Simulation summary

According to CAM-B3LYP, Zn2C3 (C2/m) (remark: doubtful) has a calculated direct band gap of 4.647 eV.

At the mBEEF level, triclinic GaAlZn3CdAg2S8 (No. 1) shows an electron effective mass of 0.22 m_0.

At the HISS+SOC level, BaSr2Ca2O5 (C2/m) shows a calculated VBM–CBM gap of 5.18 eV.

At the PBEsol level, tetragonal zinc titanium nitride (No. 122) shows a Debye temperature (elastic) of 501.9 K.